compound & space group & case & functional & remark & net magnetization [μB per atom] \\
\hline
VOF & Pnma & (100) surface, 10.5 Å film & GGA-PBEsol & - & 0.7 \\
FePtNi$_{2}$ & I4/mmm & (100) facet, film thickness 5.5 Å & HSE & doubtful: the cells may be in different spin or electronic states, so their differences needn't come from the stated change & 1.4 \\
HfZrV$_{2}$S$_{8}$ & C2/m & two-dimensional (2D) nanosheet, 1L & HSE06+D3(BJ) & - & 0.2 \\
Fe$_{4}$Al$_{3}$ & I4/mmm & - & HSE & - & 1.5 \\
BaAg2VS4 & I222 & (010) surface, 10.5 Å film & HSE & - & 0.1 \\
MnNi$_{3}$Sn$_{8}$ & P422 & - & GGA-PBEsol & - & 0.2 \\
LaCoO$_{3}$ (lanthanum cobaltate) & Pnma & (100) facet, film thickness 10.6 Å & r²SCAN & - & 0.5 \\
CrRh3 & Pm-3m & - & r²SCAN & - & 0.4 \\
RaCrS$_{2}$ & P4/nmm & (100) facet, film thickness 9.2 Å & GGA-PBEsol & - & 1.0 \\
Mn2Rh3Sb & P-3m1 & (10-10) surface, 11.3 Å film & HSE & - & 1.6 \\
BaVAs$_{2}$O$_{8}$ & C2/m & (100) facet, film thickness 12.3 Å & GGA-PBEsol & - & 0.0 \\
CoPt$_{2}$Ni & I4/mmm & (100) facet, film thickness 7.5 Å & r2SCAN+rVV10 & - & 1.0 \\